| Crystal | Space group | System | Theory | Remark | RPBE transition-state energy for N2 dissociation [eV] |
|---|---|---|---|---|---|
| YTh2GeSi4(001) surface | Fdd2 | - | RPBE | on the first side of (001), next to Si, Th and Y, at a higher saddle than the lowest, with the bond at 1.29 Å | 1.32 |
| La2PbBi | I41/amd | (001) surface | RPBE | on the La side of (001), next to La and Pb, at a higher saddle than the lowest, with the bond at 2.10 Å | 1.14 |
| Sc4Pt3Sn | P4/mmm | (100) surface | RPBE | on the ScPt side of (100), next to Pt and Sc, at a higher saddle than the lowest, with the bond at 1.79 Å | 0.66 |
| Sc4Ni5Si | P4/m | (211) surface | RPBE | on (211), next to Ni and Sc, at a higher saddle than the lowest, with the bond at 1.20 Å | 0.13 |
| La2Ga2Te | R-3m | (01-15) surface | RPBE | on (01−15), next to Ga and La, at a higher saddle than the lowest, with the bond at 1.41 Å | 0.85 |
| UHf3C4(001) surface | P4/nmm | - | RPBE | on (001), next to C and U, at a higher saddle than the lowest, with the bond at 1.26 Å | 0.28 |
| Ca2Fe9Al8(0001) surface | R-3m | - | RPBE | on the Al side of (0001), nearest to Fe, at a higher saddle than the lowest, with the bond at 1.15 Å | -0.28 |